Q: What does r2SCAN meta-GGA give for an O atom (bonded to 1 In, 1 Ga and 2 Zn; 3.30 Å from the defect) at an O vacancy (charge 0; the missing O was bonded to 1 In, 1 Ga and 1 Zn; nearest metals Ga at 1.7 Å, Zn at 1.7 Å, In at 2.9 Å, Ga at 3.1 Å and Ga at 3.2 Å) in amorphous In-Ga-Zn oxide (In:Ga:Zn = 1:2:1) (remark: such values missed their lab check; a learned potential made the glass; includes a lasting rearrangement of the glass)?
A: The ¹⁷O C_Q is 2.47 MHz and the asymmetry ηQ of the quadrupole coupling tensor is 0.33.

Q: What does r²SCAN+rVV10//rev-vdW-DF2 give for SiH2Cl2(a) → SiHCl2(a) + H(a) on Si-terminated NbSi2(10-12) predosed to a coverage of 5.2 I atoms/nm² (lateral cell area: 1.53 nm²) (remark: the same calculation in rev-vdW-DF2 missed its lab check on clean surfaces' barriers; the layer rearranges into a higher form than its reference, and a lower one may exist; the barrier may be far too high, as the top wasn't joined to the reactant; any barrier to entering the layer is left out; no saddle, as the path falls straight to the products)?
A: The apparent activation energy along the proposed path, relative to the reactant in the gas phase is -0.11 eV.

Q: What does HSE06 on r²SCAN geometries give for an O atom (of a hydroxyl; neighbours In at 2.14 Å (which has 6 O), In at 2.25 Å (6 O), In at 2.30 Å (6 O); H at 0.989 Å; 0.99 Å from the defect) at interstitial H (charge +1; as a hydroxyl; nearest metals In at 2.4 Å, In at 2.6 Å, In at 2.7 Å, In at 2.8 Å and In at 3.1 Å) in amorphous In-Ga-Zn oxide (In:Ga:Zn = 10:1:1) (remark: such values missed their lab check; a learned potential made the glass; the sign means little, as η is near 1)?
A: The ¹⁷O C_Q is 5.02 MHz and the asymmetry ηQ of the quadrupole coupling tensor is 0.93.

Task: estimate the r²SCAN ΔSCF on r²SCAN+rVV10 geometries result for a Cl atom (bonded to Hf, and to Si of the surface; one of 2 alike) of intact adsorbed HfCl4 on bare (10-10) β-Si3N4 (θ = 0.76 nm⁻²) (remark: not checked against measurements; partly dissociated, with a bond stretched by over 18%; at best metastable, as a reacted form is lower).
Answer: ΔBE(Cl 2p3/2) vs. Cl bonded to Hf in HfCl4(g) 0.08 eV, ΔBE_initial(Cl 2p3/2) vs. Cl bonded to Hf in HfCl4(g) 1.27 eV and final-state contribution to the Cl 2p3/2 core-level shift relative to Cl bonded to Hf in gas-phase HfCl4 -1.19 eV

Q: What does r²SCAN+rVV10 give for rutile TiO2 with 4 P for Ti and 1 Ti vacancy in 16 formula units (lowest arrangement found, stress-free, space group P1) (remark: not checked against measurements; the rutile cell can't hold a distortion that may lower it)?
A: The effective co-ordination number of phosphorus is 4, the max. P displacement from ideal site is 0.92 Å and the max. O displacement from ideal site is 0.93 Å.

Q: What does HSE06 ΔSCF on r²SCAN+rVV10 geometries give for an F atom (in C5HF6O2; bonded to C, and to Ga of the surface) of reacted hexafluoroacetylacetone (enol) (split into C5HF6O2 (on Ga and N) and H (on N)) on GaN(10-10) (clean surface) (θ = 1.01 nm⁻²) (remark: its lab check passed, but had no case like this; other products may be lower)?
A: The F 1s binding energy (referenced to the vacuum level of the adsorbate-free surface, calibrated to one measured line) is 692.56 eV.

Q: What does r2SCAN meta-GGA give for an O atom (bonded to 4 Zn; 3.19 Å from the defect) at an O vacancy (charge +2; the missing O was bonded to 4 Zn; nearest metals Zn at 2.3 Å, Zn at 2.4 Å, Zn at 2.6 Å, Zn at 3.3 Å and Zn at 3.4 Å) in amorphous GaZnO_x (Ga/Zn = 1/5) (remark: not checked against measurements; a learned potential made the glass; without the cell's charged background, about 0.2 eV higher per unit of positive charge; with the core hole its sign may differ)?
A: The initial-state O 1s binding energy relative to the average for oxygen in the defect-free film is -0.02 eV and the initial-state contribution to the O 1s binding energy shift, referenced to the same atom with no defect present is -0.27 eV.

Task: estimate the r²SCAN+rVV10 result for an individual silver atom adsorbed on the (111) surface of gold under an equibiaxial compressive strain of 3%.
Answer: distance to the closest Au atom at the energetically most favorable site 2.72 Å, vertical adatom height in the most favourable adsorption site, referenced to the clean surface's outermost atom 2.13 Å, Bader charge at the lowest-energy site 0.29 e, absolute value of the Hirshfeld-projected spin moment on the adatom, most stable site 0.00 μB and hcp versus fcc hollow energy difference, hcp minus fcc 0.001 eV